DFT results

compound, space group, system, functional, remark, result
Sn2ZnPbSe4, C2/m, keeping the PbCdSn2Se4 lattice, HISS+SOC, -, theoretical smallest valence-to-conduction band gap at the same k-point 0.921 eV
HfZnN2, I4_1/amd, -, DFT (r2SCAN), -, V/N 11.3 Å3/atom
GaZnPO, Pca2_1, -, DFT (r2SCAN), -, average electronic part of the relative permittivity 7.202; mean long-wavelength refractive index 2.684
Nb3MoS5Se3, P3m1, -, GFN1-xTB (tight binding), doubtful: it relaxed to a cell whose proportions differ from the given one's by over 8%, V/N 17.2 Å3/atom
Y2SiS, C2/m, -, hybrid DFT (HSE06), -, D(E) averaged from about 0.4 eV below to about 0.4 eV above E_F 0.161 states/eV per atom; maximum phonon frequency at Γ (simulation cell) 310.6 1/cm
Sr2BN2I, R-3m, -, BEEF-vdW, doubtful, harmonic average of the effective mass of holes over crystal directions 3.888 m0
InSbSeTe2, C2/m, -, r2SCAN+D3(BJ), -, lowest q = 0 optical phonon frequency ν_opt (minus sign if imaginary) 39.66 1/cm
BiAl2Se, R-3m, -, MS-B86bl, -, D(E) averaged from about 0.2 eV below to about 0.2 eV above E_F 0.332 states/eV per atom
In3Mo2Sb, Fmm2, -, DFT (PBEsol), -, bulk modulus B 105 GPa
Cu3Pt2Sr, P6/mmm, -, DFT (PBEsol), without LO-TO splitting, top zone-centre optical mode 240 1/cm
PbGeSiN4, Imma, -, DFT (PBEsol), doubtful, orientation-averaged phonon thermal conductivity at room temperature 6.775 W m⁻¹ K⁻¹
VCa5O6, C2/m, +1% uniaxial deformation along [010], PBEsol+DMFT, not the ground state, largest persistent d-electron local moment in the paramagnet 2.937 μ_B; largest equal-time local magnetic moment of any d shell 3.005 μ_B
Ag3SbO4, P-43n, "ε = +2% along [110], all other strain components zero", optB88-vdW, -, D(E) averaged from about 0.4 eV below to about 0.4 eV above E_F 0.398 states/eV per atom
CuHgBa2, R3m, -, TPSS, -, theoretical VBM–CBM gap 0.00 eV
SnHg4Se5, I4/mmm, -, DFT (PBEsol), -, bulk modulus B 68 GPa
Zn2Pd2MgBa, P-3m1, (11-20) in-plane biaxial strain of -0.5%, r2SCAN+SOC, -, "D(E) averaged from about 0.2 eV below to about 0.2 eV above E_F 0.413 states/eV per atom; E_strain 0.264 meV atom⁻¹; average in-plane normal stress (+ tensile, − compressive) -0.389 GPa"